Simulation summary

Calculations on tetragonal Sc5Ni2Ir [I4/mcm, #140] with r2SCAN yield a mean atomic volume of 18.5 Å3/atom.
Calculations on tetragonal Ca2MgIr3Ga4 [P-4m2, #115] with r2SCAN yield a bandwidth of hyperbolic dispersion of 0.00 eV and a mean interband ε″ (800–2500 nm) of 49.
With r2SCAN, we obtain for HfTcPtAl [F-43m] a calculated VBM–CBM gap of 0.12 eV.
With r2SCAN, we obtain for tetragonal ThIrBC [P4/nmm, #129] a reflectivity at 450 nm of 45 %, a reflectivity at 550 nm of 44 %, a reflectivity at 633 nm of 46 % and a reflectivity at 650 nm of 46 %.
Calculations on tetragonal Y4PTe3 [I4/mmm, #139] with r²SCAN+rVV10 yield an unscreened Drude ħω_p of 4.40 eV, a smallest principal Drude plasma energy ħω_p of 2.42 eV, a ħω of the lowest plasmon of 1.86 eV, a transparency bandwidth above the plasmon resonance of 0.00 eV, an opaque-surface solar absorptance α_sol of 51 % and a visible transmittance T_vis at a film thickness of 10 nm of 76 %.
Calculations on tetragonal NbIn2 [P4/mmm, #123] with r2SCAN yield a reflectivity at 450 nm of 49 %, a reflectivity at 550 nm of 47 %, a reflectivity at 633 nm of 47 % and a reflectivity at 650 nm of 46 %.
With r2SCAN, we obtain for monoclinic NiCu8Au2 [C2/m, #12] (remark: metallic, and in good metals electrons carry most of the heat) a K/G of 3.69, a longitudinal sound velocity of 4.39 km/s, a v_t of 1.96 km/s, an average elastic wave velocity v_m of 2.21 km/s, a Θ_D of 283 K and a minimum lattice thermal conductivity of 0.86 W/(m·K).
With r²SCAN+rVV10 shifted to the HSE06 gap, we obtain for Cs2KPuI6 [Fm-3m] a direct optical absorption onset E_onset at 10 μm⁻¹ of 5.36 eV, a direct contribution to the absorption coefficient at 589 nm of 0.00 per μm and a maximum theoretical PV efficiency for a 0.5-micrometer-thick absorber (direct absorption only) of 0.4 %.
With r2SCAN, we obtain for Ho2BiO2 [I4/mmm] an interband contribution to ε_2 at 0.5 eV of 12, an interband contribution to ε_2 at 0.75 eV of 2.5, an interband contribution to ε_2 at 1 eV of 0.96, an interband contribution to ε_2 at 1.25 eV of 0.45, an interband contribution to ε_2 at 1.5 eV of 0.24 and an interband contribution to ε_2 at 2 eV of 0.15.
Calculations on tetragonal Mn2CoAl [P4mm, #99] with r2SCAN yield a NN Co–Al separation of 2.48 Å, a NN Mn–Co separation of 2.51 Å and a NN Mn–Mn separation of 2.57 Å.
Calculations on tetragonal Hf3P [P42/n, #86] with r2SCAN yield a partial DOS of Hf 5d states at E_F per eV and Hf atom of 0.63 and a partial DOS of P 3p states at E_F per eV and P atom of 0.058.
Calculations on tetragonal Sm2CoGa8 [P4/mmm, #123] with r2SCAN yield a mean atomic volume of 18.3 Å3/atom.
With r²SCAN+rVV10, we obtain for orthorhombic InNb4Te8 [Imm2, #44] a hole eff. mass (b direction) of 1.3 m_0, a hole eff. mass (c direction) of 4.5 m_0 and a hole effective mass along a of 6.7 m_0.
Calculations on tetragonal BaY4Au5 [P4/mmm, #123] with r2SCAN yield a mean atomic volume of 24.5 Å3/atom.
With r²SCAN+rVV10, we obtain for monoclinic BaHfZnAs3 [P21/m, #11] an unscreened Drude ħω_p of 2.46 eV, a smallest principal Drude plasma energy ħω_p of 1.48 eV, a ħω of the lowest plasmon of 12.88 eV, an opaque-surface solar absorptance α_sol of 61 %, a visible transmittance T_vis at a film thickness of 10 nm of 47 % and a bandwidth of hyperbolic dispersion of 0.00 eV.
Calculations on tetragonal Ag5InSn2 [I4/mmm, #139] with r2SCAN yield a colour parameter L* of 88, a CIELAB a* of 2, a CIELAB b* of -3 and a CIELAB chroma C* of 4.
Calculations on orthorhombic Sr3Al2P4 [Pnnm, #58] with r²SCAN+rVV10 yield a single-crystal elastic constant C11 of 58.2 GPa, a single-crystal elastic constant C12 of 40.0 GPa, a single-crystal elastic constant C13 of 32.5 GPa, a single-crystal elastic constant C22 of 117 GPa, a single-crystal elastic constant C23 of 36.2 GPa and a single-crystal elastic constant C33 of 123 GPa.
With r²SCAN+rVV10, we obtain for triclinic C14H28CuN2O12S2 [P-1, #2] a single-crystal elastic constant C24 of -2.3 GPa, a single-crystal elastic constant C25 of -1.0 GPa, a single-crystal elastic constant C26 of 2.4 GPa, a single-crystal elastic constant C34 of -8.1 GPa, a single-crystal elastic constant C35 of 1.8 GPa and a single-crystal elastic constant C36 of 0.2 GPa.
With r²SCAN+rVV10, we obtain for MnSb4Se7 [Cm] a ρ_calc of 5.63 g cm⁻³.
With r2SCAN, we obtain for RhIrCuGe [F-43m] a single-crystal elastic constant C11 of 330 GPa, a single-crystal elastic constant C12 of 202 GPa and a single-crystal elastic constant C44 of 95.4 GPa.
Calculations on triclinic C28H16Cd2N4O8 [P-1, #2] with r²SCAN+rVV10 yield a mean atomic volume of 10.2 Å3/atom.
With r2SCAN, we obtain for monoclinic La3Mg7Al4 [C2/m, #12] an unscreened Drude ħω_p of 2.42 eV, a smallest principal Drude plasma energy ħω_p of 2.05 eV, a ħω of the lowest plasmon of 11.72 eV, a −Re(ε)/Im(ε) at a wavelength of 633 nm of 0.26, an opaque-surface solar absorptance α_sol of 38 % and a visible transmittance T_vis at a film thickness of 10 nm of 21 %.
Calculations on orthorhombic La3Au2Zn2Ge4 [Immm, #71] with r2SCAN yield a 5d orbital population per La atom (occupied states) of 2.2, a centre of gravity of the occupied La 5d states with respect to the Fermi energy of -2.73 eV, a 4f orbital population per La atom (occupied states) of 0.2, a centre of gravity of the occupied La 4f states with respect to the Fermi energy of -2.03 eV, a 5d orbital population per Au atom (occupied states) of 9.5 and a centre of gravity of the occupied Au 5d states with respect to the Fermi energy of -5.49 eV.
Calculations on tetragonal MgVPt2 [P4/mmm, #123] with r2SCAN yield a calculated VBM–CBM gap of 0.00 eV.
Calculations on η-Ta2N3 with r2SCAN yield a (ρλ)_max (worst transport axis) of 52.3 ×10⁻¹⁶ Ω m².
Calculations on rhombohedral TeSe2 [R-3m, #166] with r²SCAN+rVV10 shifted to the HSE06 gap yield a calculated offset of the absorption onset above the band gap of 0.44 eV, a direct optical absorption onset E_onset at 10 μm⁻¹ of 1.25 eV, a direct contribution to the absorption coefficient at 589 nm of 45 per μm and a maximum theoretical PV efficiency for a 0.5-micrometer-thick absorber (direct absorption only) of 8.5 %.
With r2SCAN, we obtain for SrPdAsO6 [P312] an absorption cross section per unit volume of a small sphere in water from 400 to 700 nm of 4.2 μm²/μm³ and an absorption cross section per unit volume of a small sphere in water from 700 to 1350 nm of 8.1 μm²/μm³.
Calculations on Mg2Hg [Pnma] with r2SCAN yield a (ρλ)_max (worst transport axis) of 13.0 ×10⁻¹⁶ Ω m².
Calculations on rhombohedral Ba5La3Te8 [R-3m, #166] with r²SCAN+rVV10 yield a mean atomic volume of 38.8 Å3/atom.
Calculations on BaSr2PbBr8 [Pmmm] with r²SCAN+rVV10 shifted to the HSE06 gap yield a refractive index in the long-wavelength limit of 1.93, a high-frequency dielectric constant of 3.71, an index of refraction at 589 nm of 1.98, a birefringence in the long-wavelength limit of 0.008, a birefringence Δn at 589 nm of 0.010 and an Abbe value of 23.
Calculations on tetragonal SrPdSn2Ge [I4mm, #107] with r2SCAN yield a ΔE_f of -0.58 eV/atom.
Calculations on monoclinic Sc3Pt2Si4 [C2/m, #12] with r2SCAN (remark: metallic, and in good metals electrons carry most of the heat) yield a K/G of 2.07, a longitudinal sound velocity of 5.63 km/s, a v_t of 3.05 km/s, an average elastic wave velocity v_m of 3.41 km/s, a Θ_D of 396 K and a minimum lattice thermal conductivity of 1.0 W/(m·K).